GaYZn (P6_3/mmc) by r²SCAN+rVV10 -> theoretical band gap E_g 0.00 eV
β-MnO2 (P42/mnm) by hybrid DFT (HSE06) -> theoretical band gap E_g 2.15 eV; vs observed: band gap = 0.26 eV (β)
Rb2PtAs2 (Cmcm), start: r²SCAN by GW (G0W0@r²SCAN) -> theoretical band gap E_g 1.13 eV
Cu3P4Ti2 (Pm) by DFT (r2SCAN) -> theoretical band gap E_g 0.00 eV
Ca2CdF6 (Immm) by DD-r²SCANH with spin-orbit coupling -> theoretical band gap E_g 10.35 eV
KLi5Nb6O12 (P-6m2) by DFT (r2SCAN) -> theoretical band gap E_g 1.81 eV
LiYF4 (yttrium lithium fluoride) (I4_1/a) by hybrid DFT (HSE06) -> theoretical band gap E_g 10.33 eV; vs observed: optical gap = 10.7 eV (single crystal, reflection spectra)
AuF6Na (R-3) by DD-r²SCANH with spin-orbit coupling -> theoretical band gap E_g 7.52 eV